| Crystal | Symmetry | Case | Functional | Remark | Result |
|---|---|---|---|---|---|
| diamond cubic Si | - | rhenium interstitial defect, charge -1, spin 1, about Td symmetry, nucleus: Si with 4 Si at 2.35 to 2.36 Å, 8.17 Å from the atom with the most spin, mean of 12 alike | PBEsol on HSE06 geometries | sensitive to the k-mesh; the isotropic part lacks core polarization | ²⁹Si a_iso -4.41 MHz; A_dip(²⁹Si) (A∥ = A_iso + 2A_dip) -0.22 MHz |
| α-cristobalite SiO2(101) with 4.9 single silanols per nm² | - | etch step (*NH)3SiF + HF(g) → (*NH)2SiF2 + *NH2 (HF breaking the Si-N back bond; NH in place of three of the site's O neighbours), 1.63 nm² cell | transition-state theory on rev-vdW-DF2//r2SCAN+rVV10 | r2SCAN+rVV10 missed its lab check on barriers | log10(rate/s⁻¹) per free site, from the gas at 1 Torr and 25 °C -4.8; log10(rate/s⁻¹) per free site, from the gas at 1 Torr and 250 °C -1.8; log10(rate/s⁻¹) per free site, from the gas at 1 Torr and 600 °C -0.2; log10 of the rate constant (s⁻¹) from the adsorbed state at 25 °C -4.7; log10 of the rate constant (s⁻¹) from the adsorbed state at 250 °C 2.4; log10 of the rate constant (s⁻¹) from the adsorbed state at 600 °C 6.1 |
| the reaction Ru(PF2)(PF3)* → Ru(PF2)* + PF3* on Ru(0001) | - | - | harmonic transition-state theory on r2SCAN+rVV10//rev-vdW-DF2 | the same calculation in rev-vdW-DF2 missed its lab check on barriers | log10 k_f(200 °C) in s⁻¹ 8.3; log10 k_f(300 °C) in s⁻¹ 9.1; log10 k_f(400 °C) in s⁻¹ 9.7; log10 of the reverse rate constant in s⁻¹ at 300 °C, per site at unit coverages 9.8 |
| amorphous In-Ga-Zn oxide (In:Ga:Zn = 1:3:6) | - | O atom (bonded to 1 Ga and 3 Zn; 2.80 Å from the defect) at interstitial H (charge -1; as H on metal; nearest metals Ga at 1.6 Å, Zn at 2.1 Å, In at 2.7 Å, Zn at 3.2 Å and Ga at 3.3 Å) | DFT (r2SCAN) | not checked against measurements; a learned potential made the glass; usually not the lowest form at this charge; includes a lasting rearrangement of the glass; without the cell's charged background, about 0.2 eV higher per unit of positive charge; with the core hole its sign may differ | O 1s BE shift (initial state only) vs. mean O BE of the defect-free film -0.07 eV; change in the atom's initial-state O 1s binding energy on introducing the defect -0.16 eV |
| 3.4 F atoms per nm² between two CsCl-type NiAl(110) crystals | - | lower layer first, close-packed rows parallel | RPBE | the same calculation in r2SCAN missed its lab check; an idealized interface; the parted faces rebuild | work of separation for the easiest cleavage plane 2.27 J m-2 |
| (0001) surface of β-Si3N4 bearing 6.0 NH2 and 6.0 NH per square nanometer | - | band of the symmetric N-H stretch of weakly hydrogen-bonded NH2 bonded to Si (2 modes per cell) at the reacting site after the step N-H* + Si(nPr)Cl3 → N-Si(nPr)Cl2* + HCl, 1.5 nm² per periodic cell | rev-vdW-DF2 | such values missed their lab check in r2SCAN+rVV10; the product may have lower forms | intensity-weighted average harmonic wavenumber 3395 1/cm |
| W(C2H5)F4(a) → W(C2H5)F3(a) + F(a) on the W(110) facet | - | - | optB88-vdW//rev-vdW-DF2 | the same calculation in rev-vdW-DF2 missed its lab check; no saddle, as the path falls straight to the products | proposed-path barrier height above the adsorbed initial state 0.05 eV |
| BN | F-43m | interstitial H, neutral, 1 unpaired electron, 1e20 defects/cm³ | r2SCAN + T-matrix and Boltzmann transport | this method missed its lab check; leaves out scattering by the defect's spin or reorientation | κ_ph at T = 200 K 1080 W/(m K); κ_ph at T = 400 K 408 W/(m K); κ_ph at T = 600 K 309 W/(m K) |